Simulation summary

* amorphous HfO2 with a surface fluorine density of 6.7 nm⁻², Cl atom (bonded to H, and to Hf of the surface; donating an H bond to F) of intact adsorbed HCl, surface coverage 0.84 nm⁻²: r²SCAN+rVV10 (remark: one small patch, and a learned potential made the glass; the surface is metastable, as it has a lower form; at best metastable, as a reacted form is lower) Cl-H bond distance 1.31 Å, adsorbate–substrate bond distance d(Cl–Hf) 2.84 Å, r(H···F) as hydrogen-bond donor 1.97 Å, vertical distance above the highest heavy atom of the adsorbate-free surface 0.1 Å